Simulation summary

Compound & Symmetry & Method & Elastic constant (C11) [GPa] & Elastic constant (C12) [GPa] & Elastic constant (C44) [GPa] \\
\hline
CsK2Sb & Fm-3m & r²SCAN+rVV10 & 26.0 & 10.8 & 13.9 \\